DFT results

Q: What does r²SCAN with semicore states give for an In atom (bonded to 4 O at 2.06 to 2.15 Å) in amorphous In-Ga-Zn oxide (In:Ga:Zn = 10:1:1) (defect-free, quenched sample 6) (remark: such values missed their lab check, which had only other elements; a learned potential made the glass)?
A: The ¹¹⁵In C_Q is 346 MHz.

Task: estimate the r2SCAN meta-GGA result for an In atom (bonded to 5 O; 3.56 Å from the defect) at an O vacancy (charge 0; the missing O was bonded to 3 In; nearest metals In at 1.7 Å, In at 2.1 Å, In at 3.4 Å, In at 3.6 Å and In at 3.8 Å) in a-InZnO (In:Zn = 2:1) (remark: such values missed their lab check, which had only other elements; a learned potential made the glass; it may ionize in a larger cell).
Answer: ¹¹⁵In C_Q -161 MHz and quadrupole asymmetry parameter η 0.14

Task: estimate the HSE06 on r²SCAN geometries result for an In atom (neighbours O at 2.16, 2.19, 2.21, 2.24 and 2.36 Å; H at 1.94 Å; nearest metal In at 2.96 Å; 1.94 Å from the defect) at interstitial H (charge -1; as H on metal; nearest metals In at 1.9 Å, In at 2.1 Å, In at 2.9 Å, In at 3.3 Å and In at 3.4 Å) in amorphous In2O3 (remark: such values missed their lab check, which had only other elements; a learned potential made the glass; usually not the lowest form at this charge).
Answer: ¹¹⁵In C_Q 217 MHz and quadrupole asymmetry parameter η 0.72

Q: What does HSE06 on r²SCAN geometries give for an In atom (bonded to 6 O; 2.77 Å from the defect) at interstitial H (charge -1; as H on metal; nearest metals Ga at 1.5 Å, In at 2.0 Å, In at 2.8 Å, Ga at 3.1 Å and In at 3.5 Å) in amorphous In-Ga oxide (In:Ga = 1:1) (remark: such values missed their lab check, which had only other elements; a learned potential made the glass; usually not the lowest form at this charge)?
A: The ¹¹⁵In C_Q is -102 MHz.

Q: What does r2SCAN meta-GGA give for an In atom (bonded to 5 O and 1 H; to 6 O without the defect; 1.89 Å from the defect) at interstitial H (charge -1; as H on metal; nearest metals In at 1.8 Å, In at 1.9 Å, In at 3.0 Å, In at 3.5 Å and Zn at 3.6 Å) in a-InZnO (In:Zn = 5:1) (remark: such values missed their lab check, which had only other elements; a learned potential made the glass; usually not the lowest form at this charge; the sign means little, as η is near 1)?
A: The ¹¹⁵In C_Q is -201 MHz and the quadrupole asymmetry parameter η is 0.97.

Q: What does r2SCAN meta-GGA give for an In atom (bonded to 6 O; 2.99 Å from the defect) at interstitial H (charge -1; as H on metal; nearest metals Zn at 1.6 Å, In at 2.4 Å, Ga at 2.9 Å, In at 3.0 Å and In at 3.0 Å) in amorphous In-Ga-Zn oxide (In:Ga:Zn = 4:1:1) (remark: such values missed their lab check, which had only other elements; a learned potential made the glass; usually not the lowest form at this charge)?
A: The ¹¹⁵In C_Q is -67 MHz and the quadrupole asymmetry parameter η is 0.60.

Q: What does r2SCAN meta-GGA give for an In atom (bonded to 5 O; 3.78 Å from the defect) at an O vacancy holding two H (charge 0; as two H on metals; the missing O was bonded to 1 Ga and 2 Zn; nearest metals Ga at 1.9 Å, Zn at 1.9 Å, Zn at 2.1 Å, Zn at 3.1 Å and Ga at 3.3 Å) in In-Ga-Zn oxide (amorphous, 1:1:2 metal atomic ratio) (remark: such values missed their lab check, which had only other elements; a learned potential made the glass)?
A: The ¹¹⁵In C_Q is 189 MHz and the quadrupole asymmetry parameter η is 0.69.

Task: estimate the r2SCAN meta-GGA result for an In atom (with a share of the trapped electrons; neighbours O at 2.09, 2.10, 2.22 and 2.22 Å; nearest metal Ga at 2.70 Å; 3.15 Å from the defect) at interstitial H (charge -1; as a hydroxyl; nearest metals Ga at 2.3 Å, In at 2.3 Å, In at 2.6 Å, In at 2.9 Å and Ga at 2.9 Å) in In-Ga-Zn oxide (amorphous, 3:2:1 metal atomic ratio) (remark: such values missed their lab check, which had only other elements; a learned potential made the glass; it may ionize in a larger cell; metals trap two of the electrons, and in HSE06 such forms are almost never as stable as charge +1).
Answer: ¹¹⁵In C_Q 242 MHz and quadrupole asymmetry parameter η 0.38

Q: What does LAK on r²SCAN geometries give for an In atom (bonded to 5 O at 2.03 to 2.28 Å) in a-InZnO (In:Zn = 1:2) (defect-free, melt-quenched sample 4) (remark: such values missed their lab check, which had only other elements; a learned potential made the glass)?
A: The ¹¹⁵In C_Q is 124 MHz.

Task: estimate the LAK on r²SCAN geometries result for an In atom (bonded to 6 O at 2.10 to 2.31 Å) in amorphous In-Ga-Zn oxide (In:Ga:Zn = 5:1:3) (defect-free, quenched sample 5) (remark: such values missed their lab check, which had only other elements; a learned potential made the glass).
Answer: ¹¹⁵In C_Q -134 MHz

Q: What does LAK on r²SCAN geometries give for an In atom (bonded to 5 O; 3.76 Å from the defect) at an O vacancy holding one H (charge -1; as H on metal; the missing O was bonded to 3 In and 1 Ga; nearest metals Ga at 1.8 Å, In at 2.2 Å, In at 2.4 Å, In at 2.5 Å and Ga at 3.4 Å) in In-Ga-Zn oxide (amorphous, 2:1:2 metal atomic ratio) (remark: such values missed their lab check, which had only other elements; a learned potential made the glass; it may ionize in a larger cell; metals trap two of the electrons, and in HSE06 such forms are almost never as stable as charge +1)?
A: The ¹¹⁵In C_Q is -198 MHz.

Task: estimate the HSE06 on r²SCAN geometries result for an In atom (bonded to 5 O; to 6 O without the defect; 3.79 Å from the defect) at an O vacancy (charge 0; the missing O was bonded to 2 In and 2 Zn; nearest metals In at 1.5 Å, In at 2.0 Å, Zn at 2.5 Å, Zn at 2.9 Å and Zn at 3.0 Å) in a-InZnO (In:Zn = 1:3) (remark: such values missed their lab check, which had only other elements; a learned potential made the glass; includes a lasting rearrangement of the glass).
Answer: ¹¹⁵In C_Q 295 MHz